Computed values

Crystal, Symmetry, Case, Theory, Remark, Result
As2 B1 Sb1, P3m1, -, rev-vdW-DF2, doubtful, lattice constant c 25.21 Å
Al2 Bi1 La1 O6, Fm-3m, -, GGA-PBEsol, -, cell length a 7.526 Å; ρ 7.758 g/cm3; mean distance to the closest neighbouring atom 2.037 Å
Ta2PdS6, -, "sheet, +1.6% biaxial strain in its plane", DFT-LDA, -, mean distance to the closest neighbouring atom 2.388 Å; thickness excluding van der Waals radii 3.584 Å; minimum first-shell distance around S 2.318 Å; longest S–X distance (X = first-shell neighbor) 2.584 Å
CdHgSe2, P-4m2, -, PET-MAD-S 1.6 (machine-learned potential), -, G_VRH 13.74 GPa; aggregate Young's modulus Y (VRH) 37.56 GPa; total-energy difference E − E_Pmn21 0.26 meV/atom; Poisson's ratio (Voigt–Reuss–Hill average) 0.366; longitudinal wave velocity of the polycrystalline aggregate 3.127 km s⁻¹; polycrystalline transverse sound velocity 1.436 km s⁻¹